Simulation summary

rev-vdW-DF2 gives Tl2SrO2 (P63mc) a ρ_calc of 8.33 g cm⁻³ and an energy above the convex hull of competing phases of -41 meV/atom.

r2SCAN+rVV10 gives CaMgW₂N₄ (P-3m1) a mean atomic volume of 10.4 Å3/atom.

r²SCAN gives a (21-1) slab of LiCr₄N₅ (P-1) a work function of 4.31 eV.

r2SCAN+U gives MgNiSiO₄ (Imma) a bulk modulus B_0 of 187 GPa.

r2SCAN+U+rVV10 gives the (001) surface of VO2F (C2/c) a γ_surf of 0.25 J m⁻².

r²SCAN predicts that Y2O2(CN2) (P-3m1) has a mean atomic volume of 13.9 Å3/atom.

BEEF-vdW, on RPBE's structures predicts that the (001) surface of Hf2Zr4Ru5Pd2Ag2 (I4/mmm) (slab: large) has an energy of adsorption E_ad of hydrogen at the BEEF-vdW level of 0.52 eV, a BEEF-vdW adsorption energy of OH of 0.52 eV and a BEEF-vdW adsorption energy difference E_ads(H) − E_ads(OH) of 0.00 eV.

r²SCAN gives a (110) slab of Re₃TcGa₂Al₂Si₄ (P4mm) a γ_surf of 2.82 J m⁻².

r²SCAN predicts that ThAl4C4 (I4) has a bulk modulus B_0 of 158 GPa.

r2SCAN+U predicts that Cs3MoO5 (Ibam) (remark: the magnetic order is undecided) has a net spin moment of 0.11 μB/atom.

r²SCAN predicts that Li₂TlBiMgSe₄ (R3m) has a formation energy of -1.00 eV per atom.

r2SCAN+rVV10 gives MgIn₄Te₄ (R-3m) a formation energy of -0.44 eV per atom.

r²SCAN gives Heᵢ in aluminium tetraoxycarbide (I-4) a binding energy of a single interstitial He atom of -0.67 eV, a relaxation volume of one He interstitial of 3.9 Å^3 and a change in total magnetic moment of the cell on adding one He atom of 0.00 μB.

r²SCAN predicts that a (001) slab of HfTaP₂ (Pmmn) has a work function of 5.37 eV.

B3LYP gives Te₂₀O₄₁ (P1) a mean atomic volume of 17.8 Å3/atom.

HSE06 gives distrontium stannate (Pbam) a net spin moment of 0.00 μB/atom.

r2SCANh predicts that Ga23Sn6IrO48 (P1) has a net spin moment of 0.00 μB/atom.

r²SCAN gives NaAuIn₃Sn (Cmcm) a ρ_calc of 7.64 g cm⁻³, an energy above the convex hull of competing phases of 56 meV/atom, a cohesive energy per atom of 2.74 eV per atom and an electronic DOS g(E_F) of 0.26 per eV per atom.

r²SCAN predicts that Zr₄SbN₃ (P6₃/mmc) has a mean atomic volume of 14.6 Å3/atom.

HSE06 predicts that MgZn₂Cl₆ (C2/c) has a theoretical E_g (direct) of 5.52 eV.

r²SCAN predicts that v_Co[0] in MnCoRhSb (F-43m) (Co-rich regime) has a formation energy of -0.33 eV.

HSE06 gives Ca₄Be₃(SeO₄)F₁₂ (P1) a theoretical E_g of 7.47 eV.

r2SCAN+rVV10 predicts that 6R-tantalum disulphide has an interlayer sliding barrier of 2.25 meV/Å² and an interlayer sliding barrier (at the harder gap if there are two) of 2.55 meV/Å².

r²SCAN predicts that Ir2Au4Be2Al (I4/mmm) has a net spin moment of 0.00 μB/atom.